We ran r²SCAN on the (110) surface of LaRu4Sb12 in Im-3 (ending in Sb over 2 Sb and, on the other side, ending in 2 Sb over Ru2Sb2) and found that its averaged surface energy E_surf is 1.05 J/m^2 and its average of the principal surface stresses (mean of both faces, tension positive) is 0.2 N/m.
We ran r²SCAN on the (20-21) facet of hexagonal CaPt3Ga2 in P6/mmm, No. 191 (outermost layer Ga, subsurface 3 Pt and, on the other side, outermost layer Ca, subsurface Ga) and found that its averaged surface energy E_surf is 1.33 J/m^2 and its average of the principal surface stresses (mean of both faces, tension positive) is 1.5 N/m.
We ran r²SCAN on the (12-32) surface of AlCr3VS8 in R3m (ending in S over CrS (out of Cr2S3), VS2 (out of CrVS4) and Al and, on the other side, ending in CrS2 (out of CrVS4) over CrS2 (out of Cr2S3) and Al) and found that its averaged surface energy E_surf is 0.65 J/m^2 and its average of the principal surface stresses (mean of both faces, tension positive) is 0.5 N/m.
When the (10-10) facet of hexagonal Hf2Ta2Al3 in P6/mmm, No. 191 (outermost layer half a layer of Hf, subsurface 2 Al and, on the other side, outermost layer half a layer of Hf, subsurface Ta2Al) is calculated with r²SCAN, the averaged surface energy E_surf is 2.26 J/m^2 and the average of the principal surface stresses (mean of both faces, tension positive) is 2.5 N/m.
We ran r²SCAN on the (111) facet of orthorhombic cesium 5-azidotetrazolate (CsCN7) in P212121, No. 19 (outermost layer N (out of CsN2), subsurface N (out of CN2), N, half a layer of N, N, half a layer of N and N and, on the other side, outermost layer half a layer of N, subsurface half a layer of N, CN (out of CN2), CsN (out of CsN2) and 2 N) and found that its averaged surface energy E_surf is 0.12 J/m^2, its position of filled surface states above the valence band edge is 0.26 eV and its average of the principal surface stresses (mean of both faces, tension positive) is 0.0 N/m.
We ran r²SCAN on the (100) facet of cubic spinel ZIS (outermost layer half a layer of Zn, subsurface In2S4) and found that its averaged surface energy E_surf is 0.50 J/m^2, its position of filled surface states above the valence band edge is 0.62 eV and its average of the principal surface stresses (mean of both faces, tension positive) is 0.5 N/m.
When the (411) facet of orthorhombic Sr2DyCu2GaO7 in Ima2, No. 46 (outermost layer Sr, subsurface Cu2O4 (out of Cu2O5) and Dy2O and, on the other side, outermost layer O, subsurface O (out of Cu2O5) and Sr) is calculated with r²SCAN, the averaged surface energy E_surf is 1.13 J/m^2 and the average of the principal surface stresses (mean of both faces, tension positive) is 1.3 N/m.
When the (001) surface of Cu2Al2TeS3 in C2 (ending in Cu over Te and, on the other side, ending in S over Al) is calculated with r²SCAN, the averaged surface energy E_surf is 0.45 J/m^2 and the average of the principal surface stresses (mean of both faces, tension positive) is 0.5 N/m.
When the (001) facet of tetragonal ScRhAu2 in P4/mmm, No. 123 (outermost layer ScRh, subsurface 2 Au and, on the other side, outermost layer 2 Au, subsurface ScRh) is calculated with r²SCAN, the averaged surface energy E_surf is 1.75 J/m^2 and the average of the principal surface stresses (mean of both faces, tension positive) is 2.2 N/m.
We ran r²SCAN on the (110) facet of cubic Ni2Zn3Ge in Fd-3m, No. 227 (outermost layer half a layer of NiZn2, subsurface Ge and, on the other side, outermost layer half a layer of NiZn2, subsurface Ni2Zn2Ge) and found that its averaged surface energy E_surf is 1.51 J/m^2 and its average of the principal surface stresses (mean of both faces, tension positive) is 1.7 N/m.
When the (101) facet of tetragonal ScNi2Si2 in I4/mmm, No. 139 (outermost layer Sc, subsurface Ni and, on the other side, outermost layer Ni, subsurface Si) is calculated with r²SCAN, the averaged surface energy E_surf is 2.02 J/m^2 and the average of the principal surface stresses (mean of both faces, tension positive) is 0.4 N/m.
When the (101) facet of T2-molybdenum borosilicide (outermost layer Mo, subsurface Si and, on the other side, outermost layer B, subsurface Mo) is calculated with r²SCAN, the averaged surface energy E_surf is 3.12 J/m^2 and the average of the principal surface stresses (mean of both faces, tension positive) is 2.9 N/m.